{"compound": "Ba3SnHf2O9", "space_group": "P4/mmm", "system": "at 1.5 GPa", "method": "r2SCAN", "volume per atom [Å³/atom]": 14.2}
{"compound": "Pt5CdSi", "space_group": "P4/mmm, No. 123", "method": "PBEsol", "remark": "without LO-TO splitting", "top zone-centre optical mode [cm-1]": 374}
{"compound": "RbLiSe", "space_group": "P4/nmm, No. 129", "system": "+2.4% [100] uniaxial strain", "method": "rev-vdW-DF2", "lowest q = 0 optical phonon frequency ν_opt (minus sign if imaginary) [cm-1]": 64.92}
{"compound": "iridium monoboride", "space_group": "P-6m2, No. 187", "method": "HSE06", "computed bandgap [eV]": 0.00}
{"compound": "PtPd2Au", "space_group": "P4/mmm, No. 123", "system": "+3% biaxial strain parallel to (001)", "method": "EAM (force field)", "strain energy Es [meV per atom]": 12.26, "mean in-plane stress σ∥ (positive = tensile) [GPa]": 3.911}
{"compound": "CdZn3O4", "space_group": "R-3m", "system": "+1% biaxial strain in the (0001) plane", "method": "PBEsol", "remark": "doubtful: the gap is so narrow that the bands may be inverted", "average electron effective mass [m_0]": 0.14}
{"compound": "xenon", "space_group": "P6_3/mmc, No. 194", "system": "under 1.5 GPa", "method": "HSE06+D3", "average electron effective mass [m_0]": 0.35}
{"compound": "Rb2TaNbO6", "space_group": "Imm2", "method": "HSE06", "longest O–neighbour distance in the first coordination sphere [Å]": 2.006}